Calculated properties

Cd4ZnTe5 (R3m) by r2SCAN+rVV10 => volume per atom 33.3 A^3/atom
Cu2CdSiTe4 (Pmn21) by r2SCAN+rVV10 => net magnetic moment μ 0.00 μB/atom